First-principles data

thermally driven ALD of TiSi$_{2}$ on the silicon-terminated (021) plane of its C49 polymorph (cell edges b > c > a), dosing TiCl$_{4}$ and then SiH$_{3}$N(CH$_{3}$)$_{2}$, doses: 10 Pa for 2 s then 100 Pa for 10 s, with 5 s purges / a mean-field microkinetic model on r²SCAN+rVV10//rev-vdW-DF2 (worse than guessing on published processes) (remark: this model missed its lab check; no growth of TiSi2, with solid C favoured; that may be false, as this functional puts deposition too far uphill) / net growth per cycle (GPC) of Si at 200 °C 0.00 atoms/nm² / net growth per cycle (GPC) of Ti at 200 °C 0.00 atoms/nm² / net growth per cycle (GPC) of Si at 300 °C 0.00 atoms/nm² / net growth per cycle (GPC) of Ti at 300 °C 0.00 atoms/nm² / net growth per cycle (GPC) of Si at 400 °C 0.00 atoms/nm² / net growth per cycle (GPC) of Ti at 400 °C 0.00 atoms/nm²
thermal ALD cycle WCl$_{6}$ → purge → SiH$_{3}$N(CH$_{3}$)$_{2}$ → purge for WSi$_{2}$ on Si-terminated WSi$_{2}$(112) of the tetragonal phase, doses: 10 Pa for 2 s then 100 Pa for 10 s, with 5 s purges / a mean-field microkinetic model on RPBE//rev-vdW-DF2 (worse than guessing on published processes) (remark: this model missed its lab check; some by-products' volatility is assumed; saturation is unsure, as dense layers rebuild the surface; no growth of WSi2; that may be false, as this functional puts deposition too far uphill) / net growth per cycle (GPC) of Si at 200 °C 0.00 atoms/nm² / net growth per cycle (GPC) of W at 200 °C 0.00 atoms/nm² / net growth per cycle (GPC) of Si at 300 °C -0.20 atoms/nm² / net growth per cycle (GPC) of W at 300 °C -0.099 atoms/nm²
thermal ALD cycle TaI$_{5}$ → purge → SiH$_{3}$N(CH$_{3}$)$_{2}$ → purge for TaSi$_{2}$ on the Si-terminated (10-12) surface of TaSi$_{2}$, doses: 10 Pa for 2 s then 100 Pa for 10 s, with 5 s purges / a mean-field microkinetic model on optB88-vdW//rev-vdW-DF2 (worse than guessing on published processes) (remark: this model missed its lab check; growth from the precursor alone may be false; some by-products' volatility is assumed; saturation is unsure, as dense layers rebuild the surface; no growth of TaSi2, with solid C favoured; that may be false, as this functional puts deposition too far uphill; not yet steady; the outcome rests on a by-product's vapour pressure, which is very unsure) / net growth per cycle (GPC) of Si at 200 °C 0.12 atoms/nm² / net growth per cycle (GPC) of Ta at 200 °C 0.058 atoms/nm²